Al3Pd7 (C2/m), (1 1 0) face, slab thickness = 15.4 Å by r2SCAN => density of states N(E) averaged over approximately E_F ± 0.2 eV 0.329 states/eV per atom
Al2NiTi (P4/mmm), (1 1 0) face, slab thickness = 4.0 Å by MS1 => density of states N(E) averaged over approximately E_F ± 0.2 eV 0.419 states/eV per atom, spin polarisation near the Fermi level -8.03 %, largest atomic spin magnetic moment 0.780 μ_B